DFT results

Compound & Case & Theory & Remark & Result \\
\hline
fluorine-terminated m-HfO$_2$($\bar{1}$11) with a F surface density of 18.3 nm⁻² & ligand transfer F* + SiHCl(CH3)2 → H* + SiFCl(CH3)2, which hands H to a top Hf atom (originally bonded to 5 F and 3 O), 1.31 nm² supercell & HSE06-D3(BJ)//r²SCAN+rVV10 & r2SCAN+rVV10 missed its lab check on barriers; the product has a lower form; the starting site has a lower form; the surface is metastable, as it has a lower form & overall barrier (largest rise from any state to a later one, desorption included) 1.48 eV \\
α-cristobalite SiO2(101) with 4.9 single silanols per nm² & reaction O-H* + V(NEtMe)4 → O-V(NEtMe)3* + HNEtMe (first ligand exchange), 1.63 nm² cell & ωB97M-V//r²SCAN+rVV10 & r2SCAN+rVV10 missed its lab check on barriers; a barrierless path may exist; a higher saddle may lie on the way; other bonds change too; the saddle covers only a later part of the step & overall barrier (largest rise from any state to a later one, desorption included) 0.74 eV \\
nitrogen ingress at the Si/Ti-terminated (210) face of TiSi & axes b < c < a, the most weakly bound atom of an adsorbed layer of 10.3 N atoms/nm² (10 per cell), with the others left on the surface, from its most stable site up to 2.15 Å deep to that 2.15 to 4.3 Å deep & rev-vdW-DF2 & not checked against measurements; the layer reconstructs the surface, and other reconstructions may be lower & overall barrier (without zero-point energy) 1.81 eV; zero-point correction to the barrier -0.02 eV; rate prefactor (300 °C) 7.1e+12 s⁻¹ \\
outward migration of oxygen at the Si/Ti-terminated (0001) surface of Ti$_5$Si$_3$ & O_sub → O_ads at 2.1 atoms nm⁻², minimum-energy sites, subsurface site taken within the first 2.15 Å & r²SCAN+rVV10 on rescaled rev-vdW-DF2 geometries & not checked against measurements; the slab may have a lower magnetic state & overall barrier (without zero-point energy) 1.60 eV \\
outward migration of hydrogen at the Co/Si-terminated (110) surface of CoSi$_2$ & H_sub → H_ads between lowest-energy sites, starting depth ≤ 2.15 Å, weakest-bound of 8 adatoms per cell (9.9 nm⁻²), the rest coadsorbed & r²SCAN+rVV10 on rescaled rev-vdW-DF2 geometries & not checked against measurements; the saddle leads to a state with another adatom moved & overall barrier (without zero-point energy) 0.06 eV \\
out-diffusion of carbon at the (100) face of molybdenum & C_sub → C_ads at 1.3 atoms nm⁻², minimum-energy sites, subsurface site taken within the first 2.15 Å & BEEF-vdW on rescaled rev-vdW-DF2 geometries & the same calculation in rev-vdW-DF2 missed its lab check & overall barrier (without zero-point energy) 2.12 eV \\
ScF3(100) at its sixfold site & ligand transfer F* + TiCl4 → Cl* + TiFCl3, which hands Cl to a top Sc atom (originally bonded to 6 F), 1.62 nm² cell & RPBE//r²SCAN+rVV10 & r2SCAN+rVV10 missed its lab check on barriers; a higher saddle may lie on the way; a lower path may exist; a more strongly bound state lies off this path & overall barrier (largest rise from any state to a later one, desorption included) 0.40 eV \\
amorphous InGaZnO$_4$ with 6.9 OH/nm² & reaction O-H* + O-WCl4* → (O)2WCl3* + HCl (later ligand exchange; following O-H* + WCl5 → O-WCl4* + HCl; the grafted W is bonded to one O and one OH of the surface), 1.16 nm² supercell & r²SCAN+rVV10 & this method missed its lab check on barriers; charge probably enters the slab's conduction band, so it's sensitive to the k-mesh and method; may be largely strain; one patch of a glass that a learned potential made; other bonds change too; the reference surface relaxed to a lower form; the saddle covers only part of the step; the starting fragment isn't quite the equation's & overall barrier (largest rise from any state to a later one, desorption included) 1.49 eV \\
nitrogen ingress at the Al/Ru-terminated (110) face of RuAl & N coverage 1.3 atoms/nm², from the most stable surface site to the most stable subsurface site up to 2.15 Å deep & BEEF-vdW on rescaled rev-vdW-DF2 geometries & not checked against measurements & overall barrier (without zero-point energy) 1.59 eV \\
otherwise clean Ge(001)-2×1, with one P atom as the first atom's partner in its dimer & reaction Cl* + H* → HCl(g) (recombinative desorption) at neighbouring atoms of two dimers in one row (Ge-Cl and Ge-H), 2.56 nm² cell & HSE06-D3(BJ)//r²SCAN+rVV10 & r2SCAN+rVV10 missed its lab check on barriers; its electronic state is in doubt & overall barrier (largest rise from any state to a later one, desorption included) 2.11 eV \\
near-surface N migration away from the bulk at stepped Ru(10$\bar{1}$5) & weakest-bound N_ads of 10 per cell (9.9 atoms nm⁻²), starting 2.15–4.3 Å below the surface and ending in the first 2.15 Å below it, both at minimum-energy sites, coadsorbates staying on the surface & RPBE on rescaled rev-vdW-DF2 geometries & not checked against measurements & overall barrier (without zero-point energy) 0.91 eV \\
(10$\bar{1}$0) face of AlN with all outermost Al singly NH$_2$-terminated and all outermost N singly H-terminated & reaction N-H* + Ti(NMe2)4 → N-Ti(NMe2)3* + HNMe2 (first ligand exchange), cell area 0.93 nm² & rev-vdW-DF2//r²SCAN+rVV10 & r2SCAN+rVV10 missed its lab check on barriers; other bonds change too; the path ends above the lowest product, and the step's own rise may be far lower & overall barrier (largest rise from any state to a later one, desorption included) 1.35 eV \\
outward transport of nitrogen atoms at the NiAl (100) facet terminated by aluminum & N_sub → N_ads between lowest-energy sites, starting depth ≤ 2.15 Å, weakest-bound of 3 adatoms per cell (4.5 nm⁻²), the rest coadsorbed & BEEF-vdW on rescaled rev-vdW-DF2 geometries & not checked against measurements & overall barrier (without zero-point energy) 0.01 eV \\
inward diffusion of O at the Si-terminated C49-TiSi2(021) surface & axes a < c < b, the most weakly bound atom of an adsorbed layer of 4.9 O atoms/nm² (4 per cell), with the others left on the surface, from its most stable site up to 2.37 Å deep to that 2.37 to 4.73 Å deep & BEEF-vdW on rescaled rev-vdW-DF2 geometries & not checked against measurements; the real surface would probably be partly covered by its own adatoms & overall barrier (without zero-point energy) 1.83 eV \\
amorphous AlOF (a-AlOF) & ligand transfer F* + Al(C2H5)3 → C2H5* + AlF(C2H5)2, which hands C2H5 to a top Al atom (originally bonded to 4 F and 2 O), 1.39 nm² supercell & rev-vdW-DF2//r²SCAN+rVV10 & r2SCAN+rVV10 missed its lab check on barriers; a higher saddle may lie on the way; a lower path may exist; a more strongly bound state lies off this path; one site of one small amorphous model; the saddle may be that of another motion; the starting site has a lower form & overall barrier (largest rise from any state to a later one, desorption included) 1.37 eV \\
fluorinated α-Al2O3(0001), with 15.3 F per nm² & ligand transfer F* + B(CH3)3 → CH3* + BF(CH3)2, which hands CH3 to a top Al atom (originally bonded to 3 O and 3 F), 1.37 nm² cell & HSE06-D3(BJ)//r²SCAN+rVV10 & r2SCAN+rVV10 missed its lab check on barriers; a surface atom is also pulled from its site; the product has a lower form & overall barrier (largest rise from any state to a later one, desorption included) 2.95 eV \\